| compound | symmetry | case | method | remark | result |
|---|---|---|---|---|---|
| h-boron nitride | - | W_B center | HSE | spin-orbit coupling matters here, and is left out; less sure for a partly filled d or f shell; the host's gap may be too narrow | (2+/+) charge transition level above the VBM 0.97 eV; (2+/+) charge transition level below the CBM 4.55 eV; (+/0) charge transition level above the VBM 3.07 eV; (+/0) charge transition level below the CBM 2.44 eV; (0/-) charge transition level above the VBM 3.79 eV; (0/-) charge transition level below the CBM 1.73 eV |
| baddeleyite-type hafnium(IV) oxide | - | In_Hf center, charge +1, spin 1, about C1 symmetry, nucleus: Hf with 7 O at 2.04 to 2.20 Å, 2.14 Å from the atom with the most spin | r2SCAN on HSE06 geometries | a lower, rearranged state exists; the isotropic part lacks core polarization | Hf-177 isotropic HFCC -9.19 MHz; ¹⁷⁷Hf anisotropic hyperfine parameter b (A∥ = a + 2b) -0.32 MHz |
| hydroxylated β-Ga2O3(010) (terminal OH: 5.8 nm⁻², bridging OH: 5.8 nm⁻²) after 2.9 OH → Cl substitutions per nm² | - | reaction OH(surface) + HCl(g) → Cl(surface) + H2O(g), surface area of 1.37 nm² per cell | r2SCAN+rVV10 | not checked against measurements | coverage-averaged reaction energy, 0 → this coverage -0.58 eV; average ΔE of reaction over the coverage range from 0.7 per nm² to the present coverage -0.58 eV |
| α-aluminum(III) oxide | - | Pd_Al center, total magnetic moment 1 μB for q = -2 and 0 μB for q = -3 | DD-r2SCAN | such values missed their lab check | Franck–Condon shift d_FC in charge state -2, from the geometry of charge state -3 1.58 eV; Huang–Rhys factor S for relaxation in charge state -2 from the geometry of charge state -3 61; effective phonon energy ħΩ in charge state -2, along the -2/-3 configuration coordinate 21 meV; Franck–Condon shift d_FC in charge state -3, from the geometry of charge state -2 1.76 eV; Huang–Rhys factor S for relaxation in charge state -3 from the geometry of charge state -2 76; effective phonon energy ħΩ in charge state -3, along the -2/-3 configuration coordinate 19 meV |
| gaseous Pd(PMe3) | - | name: (trimethylphosphine)palladium | binary-encounter-Bethe (BEB) theory on Hartree-Fock orbitals with an ωB97M-V threshold | not checked against measurements; Hartree-Fock's electronic state may differ from DFT's | maximum total ionisation cross section by electron impact 19.7 Å²; energy of the electron-impact ionisation cross-section maximum 72 eV |
| wurtzite-type AlN with ytterbium substituted on 33.3% of the cation sites | - | fully relaxed, one Al32Yb16N48 SQS, uniform switching through the layered hexagonal (P6_3/mmc) structure | GGA-PBEsol | not checked against measurements | polarisation switching barrier 142.9 meV per formula unit; reaction energy of polarization switching, E_final − E_initial, without dopant rearrangement 1.7 meV per formula unit; half of the polarisation reversal 2P_s along the c-axis 106.6 μC cm⁻² |
| amorphous InGaZnO4 | - | In atom (bonded to 5 O; 2.62 Å from the defect) at an O vacancy holding two H (charge 0; as two H on metals; the missing O was bonded to 3 In and 1 Zn; nearest metals In at 1.8 Å, Zn at 2.0 Å, In at 2.2 Å, In at 2.6 Å and Ga at 3.5 Å) | r²SCAN | such values missed their lab check, which had only other elements; a learned potential made the glass; includes a lasting rearrangement of the glass | ¹¹⁵In quadrupolar coupling constant C_Q -233 MHz; quadrupolar asymmetry 0.84 |
| ordered Hf0.5Zr0.5O2 | Pc, No. 7 | Si_Hf center, polar orthorhombic phase, Hf and Zr in alternate (001) planes, charge -1, spin 1/2, about C1 symmetry, nucleus: Zr with 7 O at 2.09 to 2.29 Å, 3.34 Å from the atom with the most spin | PBEsol on HSE06 geometries | - | C_Q(⁹¹Zr) 19.2 MHz; net unpaired spin inside the atomic Voronoi polyhedron 0.007 electrons |